an estimate of Eu²⁺'s light (r2SCAN+U ΔSCF and a learned potential's force constants) run on Sr2BeBr6 in C2 finished: estimated Eu²⁺ Stokes shift = 0.12 eV, estimated FWHM of the Eu²⁺ emission band at 300 K = 134 meV
an estimate of the light of Eu²⁺ (r2SCAN+U ΔSCF and a learned potential's force constants for a structure that it relaxed and DFT didn't) run on CsKSi2H6 in R-3m finished: estimated Eu²⁺ Stokes shift = 0.52 eV, estimated FWHM of the Eu²⁺ emission band at 300 K = 302 meV
an estimate of Eu²⁺'s light (r2SCAN+U ΔSCF and a learned potential's force constants) run on K4NaAlS4 in I222 finished: estimated Eu²⁺ Stokes shift = 0.37 eV, estimated FWHM of the Eu²⁺ emission band at 300 K = 239 meV
an estimate of Eu²⁺'s light (r2SCAN+U ΔSCF and a learned potential's force constants) run on KSrP in Pnma finished: estimated Eu²⁺ Stokes shift = 0.28 eV, estimated FWHM of the Eu²⁺ emission band at 300 K = 207 meV
an estimate of Eu²⁺'s light (r2SCAN+U ΔSCF and a learned potential's force constants) run on RbKS in Pnma finished: estimated Eu²⁺ Stokes shift = 0.28 eV, estimated FWHM of the Eu²⁺ emission band at 300 K = 206 meV
an estimate of Eu²⁺'s light (r2SCAN+U ΔSCF and a learned potential's force constants) run on SrBr2 in Pbca finished: estimated Eu²⁺ Stokes shift = 0.14 eV, estimated FWHM of the Eu²⁺ emission band at 300 K = 143 meV
an estimate of Eu²⁺'s light (r2SCAN+U ΔSCF and a learned potential's force constants) run on SrAlSiN3 in Cc finished: estimated Eu²⁺ Stokes shift = 0.34 eV, estimated FWHM of the Eu²⁺ emission band at 300 K = 235 meV
an estimate of Eu²⁺'s light (r2SCAN+U ΔSCF and a learned potential's force constants) run on CsBaBr3 in Pnma finished: estimated Eu²⁺ Stokes shift = 0.18 eV, estimated FWHM of the Eu²⁺ emission band at 300 K = 161 meV